First-principles data

Bi_B–V_N complex in free-standing monolayer h-BN by rev-vdW-DF2 (remark: depends on the cell's size; a lower bound, as the guest's own compounds aren't counted; not checked against measurements) => E^f[D^0] at the B-rich limit, with solid Bi as the Bi reservoir 6.77 eV, E^f[D^0] at the N-rich limit, with solid Bi as the Bi reservoir 6.77 eV